First-principles data

* clean (111) surface of rhodium, O atom (in OS; bonded to S) of reacted SOCl2 (split into OS (on Rh) and 2 × Cl (on Rh)), adsorption density 1.01 nm⁻²: r2SCAN ΔSCF on r2SCAN+rVV10 geometries (remark: not checked against measurements; other products may be lower) core-level O 1s binding-energy shift (relative to O bonded to S in gaseous SOCl2, after adding the adsorbate-free surface's work function) -4.19 eV, initial-state part of the O 1s shift (relative to O bonded to S in gaseous SOCl2, after adding the adsorbate-free surface's work function) -0.76 eV, final-state (screening) part of the O 1s shift (relative to O bonded to S in gaseous SOCl2, after adding the adsorbate-free surface's work function) -3.43 eV
* low-density a-InGaZnO4 model with ρ = 5.24 g·cm⁻³, O atom (neighbours Ga at 1.89 Å (which has 4 O), In at 2.12 Å (3 O), In at 2.15 Å (5 O); 3.39 Å from the defect) at an O vacancy (charge 0; the missing O was bonded to 2 In and 2 Zn; nearest metals In at 1.5 Å, Zn at 2.3 Å, In at 2.3 Å, Zn at 3.3 Å and Ga at 3.4 Å): r2SCAN ΔSCF (remark: not checked against measurements; a learned potential made the glass) core-level O 1s binding-energy shift (relative to its element's mean in the defect-free film) -0.21 eV